{"compound": "bare Ru(0001)", "system": "reaction [C6H5N]H* + NiCp2 → [C6H5N]Ni(C5H5)* + CpH (NiCp2 = bis(cyclopentadienyl)nickel) at a full inhibitor layer of aniline (bound by aniline → C6H6N* + ½ H2; 1.9 per nm²), less one molecule per cell,, 1.57 nm² cell, gas at 10 Pa", "method": "transition-state theory on rev-vdW-DF2//r2SCAN+rVV10", "remark": "not checked against measurements; a higher saddle may lie on the way; a spectator ligand has slipped on or left its metal; its electronic state is in doubt; with estimated vibrations", "log10 of the net rate per site in s⁻¹, ignoring competing reactions (150 °C)": -14.8, "log10 of the net rate per site in s⁻¹, ignoring competing reactions (250 °C)": -9.5, "log10 of the net rate per site in s⁻¹, ignoring competing reactions (350 °C)": -5.9}
{"compound": "pristine W(110)", "system": "reaction AlMe2(OiPr) → AlMe(OiPr)* + Me* (AlMe2(OiPr) = isopropoxodimethylaluminium) at a full inhibitor layer of butanethiol (bound by BuSH → C4H9S* + ½ H2; 6.1 per nm²), less one molecule per cell,, 1.48 nm² of surface per supercell", "method": "rev-vdW-DF2//r2SCAN+rVV10", "remark": "not checked against measurements; from a constrained structure, not a true saddle; the inhibitors move aside, over an unknown barrier; the reference layer relaxed to a lower form; the top may be a constrained point on the way into the layer", "transition-state energy (relative to the separated reactants) [eV]": 0.38, "shift of the transition-state energy by the inhibitor (inhibited less uninhibited surface, each at its best site) [eV]": 2.94}